Calculated properties

At the rigid-ion Morse (force field) level, CaSc2O4 (calcium scandate) (space group #62) (under +5.4% shear between [100] and [010]) shows an energy relative to the unstrained cell of 7.776 meV/atom and a shear stress of 3.874 GPa.
At the r2SCAN level, ordered Mg0.5Zn0.5O (space group #8) (+0.8% (001) biaxial strain) shows a volume of 11.9 Å³ per atom.
At the SOGGA level, YTiTaO6 (space group P42nm) shows a formation energy of -3.14 eV per atom.
At the SevenNet-l3i5 (machine-learned potential) level, Y4Zn3In (space group #166) (+1% (11-20) biaxial strain) shows a volume of 24.3 Å³ per atom.
At the r2SCAN level, Li2CdPbO4 (space group #10) shows a hole mass (harmonic mean over directions) of 1.088 m_e.
At the rVV10 level, C14H14N4O4 (space group #2) (+1.5% (100) biaxial strain) (remark: doubtful) shows an electron effective mass of 4.50 electron masses.
At the r²SCAN+SOC level, Mn2CSb (space group #194) shows a density of states within about 0.2 eV of the Fermi level of 0.472 states/eV per atom, a largest spin moment on one atom of 2.800 μB and a largest orbital moment on one atom, in size of 0.017 μB.
According to r2SCAN, PbHfS3 (space group #161) has a calculated band gap of 1.50 eV.